| compound | symmetry | case | theory | electron affinity [eV] |
|---|---|---|---|---|
| BaNiF6 | R-3m | (11-20) surface, 3.7 Å film | PBEsol | 6.7 |